First-principles data

- ZrPt2SSe5 (space group P3m1), on the lattice of VPt2SSe5: rev-vdW-DF2 mean distance to the nearest neighbour 2.537 Å, mean distance from the Zr site to its 6 nearest neighbours 2.625 Å
- BiGa2FeO6 (space group R3), on the lattice of BiIn2FeO6: HSE06 elastic constant C11 74.16 GPa, elastic constant C12 87.99 GPa, elastic constant C13 27.42 GPa, elastic constant C33 -160.8 GPa, elastic constant C44 4.84 GPa, largest spin moment on one atom 4.087 μB
- GaS (gallium(II) sulfide) (space group Pnnm): LDA transverse speed of sound in a polycrystal 2.749 km/s, elastic Debye temperature 338.9 K; vs experiment: GaS (hexagonal, P63/mmc): Debye temperature 215 K
- Ca2LaTaO6 (space group R-3): r2SCAN volume 14.5 Å³ per atom
- CaTiO3 (calcium titanate) (space group P4/mbm): HSE06 formation energy -3.30 eV per atom; vs experiment: CaTiO3 (Pnma): formation enthalpy -1660.6 kJ/mol (298 K)
- Al3TeSe2 (space group C2/m): HSE06+D3 density 3.638 g/cm³, mean distance to the nearest neighbour 2.489 Å, lattice constant a 17.68 Å, lattice constant b 3.864 Å, lattice constant c 10.33 Å, β of the conventional cell 108.6 °
- MgNbOsAl (space group F-43m): LDA bulk modulus 190 GPa
- ZrW2PtS8 (space group P3m1): rev-vdW-DF2 volume 19.2 Å³ per atom
- CoP2 (cobalt diphosphide) (space group Pa-3): PET-OMat-S (machine-learned potential) (remark: doubtful: the cell is unstable against strain in DFT) elastic constant C11 170.2 GPa, elastic constant C12 157.8 GPa, elastic constant C44 -3.72 GPa
- AuIn4P2 (space group C2/m): SG4 density of states within about 0.2 eV of the Fermi level 0.337 states/eV per atom
- Zn8Sn (space group I4/mmm), on the lattice of Cu8Sn: optB88-vdW calculated band gap 0.00 eV
- BaCd2P2 (space group P-3m1), -1.5% biaxial strain in the (11-20) plane: PET-OMAD-S (machine-learned potential) lowest optical phonon at the zone centre (negative if imaginary) 69.37 cm⁻¹